LAK gives tetragonal Co₂CaSi₂ (#139) (remark: not checked against measurements) a product of bulk resistivity and electron mean free path for current along a, with constant mean free path of 19.1 ×10⁻¹⁶ Ω m², a c-axis ρ₀λ figure of merit in the constant-mean-free-path approximation of 12.7 ×10⁻¹⁶ Ω m² and a ρλ averaged over directions at constant λ of 16.3 ×10⁻¹⁶ Ω m².
HSE06 predicts that orthorhombic Sn₂Lu (#63) (crystal structure from r2SCAN, cell edges c, a, b in order of increasing length) has a product of bulk resistivity and electron mean free path for current along a, with constant mean free path of 16.1 ×10⁻¹⁶ Ω m², a b-axis ρ₀λ figure of merit in the constant-mean-free-path approximation of 19.1 ×10⁻¹⁶ Ω m², a c-axis ρ₀λ figure of merit in the constant-mean-free-path approximation of 11.6 ×10⁻¹⁶ Ω m² and a resistivity × mean free path (constant MFP, based on direction-averaged conductivity) of 15.0 ×10⁻¹⁶ Ω m².